{"formula": "a-InGaZnO4 at a low density of 4.75 g/cm³", "case": "O atom (bonded to 1 In, 1 Ga and 1 Zn at 1.84 to 2.09 Å) (the lower in coupling of 2 such), defect-free, quenched sample 2", "xc": "HSE06 on r2SCAN geometries", "remark": "such values missed their lab check; a learned potential made the glass", "quadrupole coupling C_Q of ¹⁷O [MHz]": -3.66}